Calculated properties

Calculations on anatase-type SnO<sub>2</sub> with DFT-LDA yield an energy relative to the P6222 structure of -519.9 meV/atom.
Calculations on PdPtGeSi (space group Pm) (-2% biaxial strain in the (001) plane) with PET-OMAD-S (machine-learned potential) yield a volume of 15.1 Å³/atom.
With r²SCAN, we obtain for trigonal PbZnSeTe (space group No. 156) a formation energy of -0.48 eV/atom.
With r²SCAN, we obtain for tetragonal CrWO<sub>6</sub> (space group No. 123) (biaxial ε<sub>∥</sub> = -3%, (001) plane) (remark: doubtful) a largest spin moment on one atom of 0.417 μB and an energy relative to the unstrained cell of 50.40 meV/atom.